With RPBE on r2SCAN geometries, we obtain for a single interstitial Tl atom in a-Pd78Cu6Si16 (relaxation started from the biggest holes in the network, averaged over sites) (remark: not checked against measurements; a learned potential made the glass) a solution energy (against bulk Tl) of 0.38 eV and a solution energy at the easiest hop's saddle (against bulk Tl) of 1.29 eV.
Calculations on an O atom (bonded to 1 Ga and 2 Zn; 1.95 Å from the defect) at an O vacancy holding two H (charge +2; as one H on metal and a hydroxyl; the missing O was bonded to 1 In and 3 Zn; nearest metals Zn at 1.9 Å, Zn at 2.0 Å, Zn at 2.4 Å, In at 2.6 Å and Ga at 3.1 Å) in amorphous In-Ga-Zn oxide (In:Ga:Zn = 1:1:4) with r2SCAN (remark: not checked against measurements; a learned potential made the glass; without the cell's charged background, about 0.2 eV higher per unit of positive charge; with the core hole its sign may differ) yield an initial-state O 1s binding-energy shift (relative to its element's mean in the defect-free film) of 0.46 eV and an initial-state O 1s binding-energy shift (relative to the same atom without the defect) of 0.14 eV.
Calculations on the aluminum (111) surface with a quarter of its top-layer atoms replaced by tantalum with RPBE (remark: the added element's arrangement is assumed) yield a work function of 4.00 eV.
With ωB97M-V/SMD//B3LYP-D4 with no outer waters, we obtain for the conversion of [AlCl2(OH)(H2O)3] (OC-6, S = 0) into [AlCl2(OH)(H2O)2] (TBPY-5, S = 0) under aqueous conditions (reaction balanced with liquid water) (remark: not checked against measurements) a standard Gibbs energy change at 25 °C of -2.6 kJ/mol.
With RPBE + defect scattering theory, we obtain for a Mg_Mo center in molybdenum [Im-3m, no. 229] a residual resistivity in the dilute limit of 4.08 μΩ cm per at.%.
With rev-vdW-DF2, we obtain for the reaction N2O* → N2* + O* on Ir(111) (remark: this method missed its lab check) an activation barrier from the adsorbed reactant of 0.03 eV and an energy of the transition state relative to the gas-phase reactant of -0.53 eV.
Calculations on an O atom (in Cl2OV; bonded to V; accepting an H bond from O) of the adsorbed product of the step O-H* + VOCl3 → O-VOCl2* + HCl on hydroxylated α-cristobalite SiO2(101) (single silanols, 4.9 OH/nm²) (θ = 0.61 nm⁻²) with HSE06 ΔSCF on r2SCAN+rVV10 geometries (remark: not checked against measurements; the product may have lower forms) yield a core-level O 1s binding-energy shift (relative to O bonded to V in gaseous VOCl3) of -0.75 eV.
With ωB97M-V//ωB97X-D3(BJ), we obtain for the gas-phase dissociation TMDSO⁺ → (CH3)2SiHOSiH(CH2)CH3⁺ (rearranged) + H (parent molecule: 1,1,3,3-tetramethyldisiloxane) (remark: not checked against measurements) a dissociation energy at 0 K of 0.36 eV.
Calculations on diffusion of the Mo self-interstitial along the (114)[1-10] symmetric tilt grain boundary in C11b MoSi2 with r2SCAN (remark: not checked against measurements; a path might leave an antisite behind) yield a migration barrier (along [1-10]) of 2.38 eV.
With ωB97M-V/SMD//B3LYP-D4 with 12 explicit outer waters, we obtain for [MoO2(C6H5O7)(OH)]2− in water (octahedral, singlet, ligand bound by 1 alcohol O and 2 carboxyl O, protonated at carboxyl O; ligand, in any protonation state: citrate) a total intrinsic atomic orbital charge on the outer waters of -0.42 e.
Calculations on a surface Cl atom (bonded to Zr of the adsorbate; 0.2 Å above the adsorbate-free surface's top heavy atom) beside reacted Zr(NMe2)4 (split into C6H18ClN3Zr (with Cl from the slab, with no bond to the surface) and C2H6N (on Si)) on dimerized Si(100) (2×1) with a monolayer of Cl, one on each dimer atom (θ = 0.85 nm⁻²) with PBEsol ΔSCF on r2SCAN+rVV10 geometries (remark: its lab check passed, but had no case like this; other products may be lower) yield a core-level Cl 2p3/2 binding energy (from the vacuum level of the adsorbate-free surface, calibrated to one measured line) of 203.36 eV.
Calculations on the elementary step cyclo[C(CH(CH3)2)CHCC(CH3)(O)CHCH]* + O* -> cyclo[C(CH(CH2)(CH3))CHCC(CH3)(O)CHCH]* + OH* on the Ru(10-15) surface with r2SCAN+rVV10//rev-vdW-DF2 (remark: the same calculation in rev-vdW-DF2 missed its lab check) yield an activation barrier from the separately adsorbed reactants of 1.41 eV.
Calculations on interstitial H in rutile GeO2 [P42/mnm] (with the pure elements as reservoirs) with r2SCAN with HSE06 band edges (remark: not checked against measurements) yield a formation energy with Fermi level in mid gap of -0.31 eV and a most stable charge with Fermi level in mid gap of 1 e.
With PBEsol ΔSCF on HSE06 geometries, we obtain for an O atom (bonded to 3 Al at 1.79 to 1.93 Å and 1 Ga at 2.14 Å; 1.0 Å into the amorphous Al2O3 from the interface) in a stack of amorphous Al2O3 film on a β-Ga2O3(-201) substrate (remark: atoms' shifts narrowly missed their lab check; one small model of the interface; the glass has partly ordered; includes this model's interface dipole) a core-level O 1s binding-energy shift (relative to the mean line inside the β-Ga2O3) of 0.24 eV, an initial-state part of the O 1s shift (relative to the mean line inside the β-Ga2O3) of -0.48 eV and a final-state (screening) part of the O 1s shift (relative to the mean line inside the β-Ga2O3) of 0.72 eV.
Calculations on a short-circuited Pt(110)/wurtzite AlN(0001)/Pt(110) capacitor (8 cation planes in the film, lattice mismatch taken up by straining the fcc platinum, sharp-interface monodomain model) with r2SCAN+rVV10 (remark: the same calculation in HSE06 missed its lab check; an electrode reconstructed) yield an electron barrier (interface that the polarization points away from) of 3.56 eV, an electron barrier (interface that the polarization points toward) of 3.41 eV, a hole barrier (interface that the polarization points away from) of 1.36 eV and a hole barrier (interface that the polarization points toward) of 1.51 eV.
With HSE06 (relaxed in HSE06), we obtain for oxygen vacancy in 3:1:2 amorphous In-Ga-Zn oxide (In:Ga:Zn cation ratio) (EF = E_CBM, μ = ½E(O2)) (remark: a learned potential made the glass; not checked against measurements) a standard deviation over sites of the formation energy (charge +2) of 0.59 eV.
With LDA, we obtain for NbOI2-type monolayer NbOI2 (at -2% strain along the metal-oxygen chain axis with the other axis held, relaxed from a polar start) (remark: the same calculation in r2SCAN+rVV10 missed its lab check; it has no polar well) a polar displacement of the metals along the metal-oxygen chain axis of 0.000 Å.
Calculations on a Cl_i center in sinoite (disilicon dinitride oxide) with HSE06 (remark: a lower state may be missing; this method missed its lab check on levels) yield a zero phonon line (electron capture at charge 0) of 4.78 eV, a relaxation energy (electron capture at charge 0) of 1.47 eV, a mean phonon energy (electron capture at charge 0) of 72 meV, a lower bound on the Huang Rhys factor (electron capture at charge 0) of 20.3, a classical barrier to nonradiative capture (electron capture at charge 0) of 1.87 eV and an emission peak if radiative (electron capture at charge 0) of 3.31 eV.
With LDA on r2SCAN geometries, we obtain for glide on (10-11) with slip vector 1/3[-12-10] in rhenium [P6_3/mmc, no. 194] (remark: not checked against measurements) a unstable stacking fault energy (relaxed only along the normal) of 1825 mJ/m².
Calculations on the gas-phase dissociation MoO(acac)2 → MoO(acac) + acac (acac: acetylacetonato) with ωB97M-V//ωB97X-D3(BJ) (remark: not checked against measurements; a ground state's spin is unsure) yield a bond dissociation energy at 0 K of 4.44 eV.
Calculations on TaNiTe2 [Pmna, no. 53] (crystal structure from r²SCAN, lattice constants ordered c < b < a) with r2SCAN + spin-orbit coupling (remark: without dispersion, so weakly bound layers or chains may lie too far apart) yield a ballistic conductance per area (across the (001) plane) of 0.281 ×10¹⁵ S/m², a ballistic conductance per area (across the (100) plane) of 0.107 ×10¹⁵ S/m², a ballistic conductance per area (across the (010) plane) of 0.0782 ×10¹⁵ S/m², a ballistic conductance per area (across the (110) plane) of 0.102 ×10¹⁵ S/m², a ballistic conductance per area (across the (101) plane) of 0.238 ×10¹⁵ S/m² and a ballistic conductance per area (across the (011) plane) of 0.235 ×10¹⁵ S/m².
Calculations on an O atom (bonded to 3 In and 1 Zn; 3.04 Å from the defect) at an O vacancy (charge +2; the missing O was bonded to 1 In and 2 Zn; nearest metals In at 2.4 Å, Zn at 2.4 Å, Zn at 2.7 Å, In at 3.6 Å and In at 3.7 Å) in amorphous In-Zn-O with In:Zn = 5:1 with r2SCAN (remark: not checked against measurements; a learned potential made the glass; without the cell's charged background, about 0.2 eV higher per unit of positive charge; with the core hole its sign may differ) yield an initial-state O 1s binding-energy shift (relative to its element's mean in the defect-free film) of 0.64 eV and an initial-state O 1s binding-energy shift (relative to the same atom without the defect) of 0.62 eV.
With HSE06, we obtain for regular Si–Si bond near the Si(001)/SiO2 interface (site in the amorphous SiO2 film, 0.2 Å off interface 2, bonds to 1 oxygen and 3 silicon) (remark: one site in one model) a net spin moment (charge state 0) of 0.00 μB and a shortest distance across the vacancy, Si-Si (charge state 0) of 2.35 Å.
With HSE06 (relaxed in HSE06), we obtain for H at an interstitial site in amorphous In-Ga oxide (In:Ga = 2:1 at. ratio) (180-atom cell, configuration 3, Fermi energy at the conduction band edge, ½H2 reference) (remark: a learned potential made the glass; not checked against measurements) a formation energy at the most stable site (charge +1) of -1.39 eV and a formation energy at the most stable site (charge -1, counting only the hydride at -1) of 1.00 eV.
Calculations on the gas-phase dissociative ionization e⁻ + InMe(OMe)2 → InMe(OMe) + OCH3⁺ (rearranged) + 2 e⁻ with ωB97M-V//ωB97X-D3(BJ) (remark: not checked against measurements) yield a thermochemical threshold energy at 0 K of 10.23 eV.
Calculations on an In atom (bonded to 5 O; 3.91 Å from the defect) at an O vacancy (charge +2; the missing O was bonded to 1 Ga and 2 Zn; nearest metals Zn at 1.9 Å, Zn at 2.0 Å, Ga at 2.2 Å, Zn at 3.3 Å and Ga at 3.5 Å) in amorphous InGaZnO4 of low density (5.24 g/cm³) with r2SCAN (remark: not checked against measurements; a learned potential made the glass; without the cell's charged background, about 0.2 eV higher per unit of positive charge; with the core hole its sign may differ) yield an initial-state In 1s binding-energy shift (relative to its element's mean in the defect-free film) of -0.06 eV and an initial-state In 1s binding-energy shift (relative to the same atom without the defect) of 0.28 eV.
Calculations on breakdown of Rh(CH3)F5 already adsorbed on Al/Rh-terminated RhAl(110) into RhF5* and CH3* with harmonic transition-state theory on RPBE//rev-vdW-DF2 (remark: the barrier may be far too high, as the path may not begin at the reactant's lowest pose; only an estimate, as no saddle converged) yield a log10 of the forward rate constant in s⁻¹ (200 °C) of 0.5, a log10 of the forward rate constant in s⁻¹ (300 °C) of 2.6, a log10 of the forward rate constant in s⁻¹ (400 °C) of 4.0 and a log10 of the backward rate constant in s⁻¹ (300 °C, per site at unit coverages) of -6.4.
With r2SCAN+rVV10, we obtain for tetragonal (P42/nmc) ZrO2 with Ca on 3.12% of the cation sites and compensating vacancies on 1.56% of the O sites (clamped to the polar phase's (111) plane at -1% biaxial strain, in its own lowest orientation, one quasi-random Zr31CaO63 cell) (remark: this method missed its lab check) a mean static permittivity (at fixed strain) of 47.1, a static permittivity normal to the film (at fixed strain, with its fourfold axis at about 55° to the film's normal) of 57.6, a lowest principal static permittivity (at fixed strain) of 19.8, a middle principal static permittivity (at fixed strain) of 46.4 and a highest principal static permittivity (at fixed strain) of 75.1.
With r2SCAN+rVV10, we obtain for single Pd atom on suspended single-layer 1T-PtS2 with one V_S in the top face (remark: not checked against measurements) a barrier to pass through the sheet from where it lands (from above) of 3.77 eV and a barrier to pass through the sheet from where it lands (from below) of 2.08 eV.
With HSE06 ΔSCF, we obtain for an N atom (bonded to 4 Si at 1.79 to 1.97 Å; 1.9 Å into the amorphous Si3N4 from the interface) in a stack of Si3N4 on Si(001) (remark: atoms' shifts narrowly missed their lab check; one small model of the interface) a core-level N 1s binding-energy shift (relative to the mean line inside the amorphous Si3N4) of 1.36 eV.
Calculations on a short-circuited Rh(001)/BaTiO3(001)/Rh(001) capacitor with a tetragonal P4mm film (17 cation planes thick, ending in TiO2, fcc Rh strained to fit the film, abrupt single-domain model) with PBEsol with a finer k-mesh on r2SCAN+rVV10 geometries (remark: the same calculation in HSE06 missed its lab check; carriers spilled into the film in r2SCAN+rVV10, so barriers and fields reflect a pinned band edge, not the interface) yield an electron barrier (interface that the polarization points away from) of 0.24 eV, an electron barrier (interface that the polarization points toward) of -0.22 eV, a hole barrier (interface that the polarization points away from) of 1.57 eV and a hole barrier (interface that the polarization points toward) of 2.03 eV.
Calculations on gaseous Ru(CO)4(OH2)⁺ (doublet, cation of: aquatetracarbonylruthenium) with ωB97X-D3(BJ) yield a Hirshfeld spin population on the aqua ligand of 0.02.